DFT results

In4Sb3Se (space group I-42m), (110) facet, In2SbSe-terminated, with In2Sb2 beneath by r²SCAN+rVV10 => work function 4.05 eV
LuZn2 (space group Imma), (101) facet, terminated by 2 Zn, with Lu beneath by r²SCAN => work function 4.61 eV
Ni9AlB8 (space group Cmcm), (110) facet, B-terminated, with Ni3B2 beneath by r²SCAN => work function 5.20 eV
Hf2Au (space group I4/mmm), (101) facet, Au-terminated, with Hf beneath by r²SCAN => work function 4.28 eV